optB88-vdW gives Sb substituting for W (site 2 of 4) in W4SeTe7 (space group P3m1) (1 in 12) (remark: doubtful: it includes the strain energy of another functional's geometry) a substitution energy of 2.94 eV. PBEsol gives a Ga substitutional on Sn (GaSn) (site 1 of 2) in AuSn2 (space group Pbca) (substitution level 1/16) a substitution energy of 0.18 eV. PBE+D3(BJ) gives a Br substitutional on Te (BrTe) (site 1 of 4) in NbWSe2Te2 (space group P3m1) (substitution level 1/12) a substitution energy of 0.20 eV. PBEsol gives a Br substitutional on Cl (BrCl) in a sheet of ZrNCl (substitution level 1/8) a substitution energy of 0.35 eV.